Within GGA-PBEsol, Li8SrCaB4O12 [P2/m, No. 10] is found to have a calculated VBM–CBM gap of 4.5 eV.

Si2CGe [I-42d, No. 122] (+1% biaxial strain in the (001) plane) was studied in r²SCAN, where its calculated VBM–CBM gap equals 0.6 eV.

Within GFN1-xTB (tight binding), B2AsN [P-4m2, No. 115] is found to have a calculated VBM–CBM gap of 2.1 eV.

Within DFT-LDA, PdNiZn2 [P4/mmm, No. 123] (+1.6% uniaxial strain along [110]) is found to have a calculated VBM–CBM gap of 0.0 eV.

Within GGA-PBE, K4Sb2O5 [Amm2] (-2.4% uniaxial strain along [001]) (remark: doubtful: the gap is so narrow that the bands may be crossed or inverted) is found to have a calculated VBM–CBM gap of 0.0 eV.

Zn2GeSiN4 [P2_1, No. 4] (-3% uniaxial strain along [100], other dimensions held) was studied in HSE06@PBE, where its calculated VBM–CBM gap equals 4.1 eV.

Within r²SCAN, ScTaO4 [Cmc2_1, No. 36] is found to have a calculated VBM–CBM gap of 4.1 eV.

Within GW (G0W0 from PBE), monoclinic NaOH [P21/m] is found to have a calculated VBM–CBM gap of 5.7 eV.

Within r²SCAN, Ta5TiC6 [C2/m, No. 12] (+3% biaxial strain in the (001) plane) is found to have a calculated VBM–CBM gap of 0.0 eV.

Within HSE06@PBE, α-CdSO4 [Pmn2_1, No. 31] is found to have a calculated VBM–CBM gap of 5.2 eV.

Within HSE06@PBE, CaBe2As2 [P-3m1, No. 164] is found to have a calculated VBM–CBM gap of 1.4 eV.

Within RPBE, HgCdSeTe [R3m, No. 160] (on the lattice of HgZnSeTe) is found to have a calculated VBM–CBM gap of 0.0 eV.

Within HSE06@PBE, BaHf2O5 [C2/m] (+0.75% uniaxial strain along [010]) is found to have a calculated VBM–CBM gap of 5.2 eV.

Measurements on AlSb (F-43m) find a band gap of 1.65 eV (zincblende). Within GGA-PBE, AlSb [F-43m] is found to have a calculated VBM–CBM gap of 1.2 eV.

In experiments on SiO2 (phase not stated), the band gap is 8.6 eV (bulk). SiO2 [I4_1/amd, No. 141] was studied in DFT-LDA, where its calculated VBM–CBM gap equals 6.1 eV.

Within WC, ScInN2 [P3m1] is found to have a calculated VBM–CBM gap of 1.3 eV.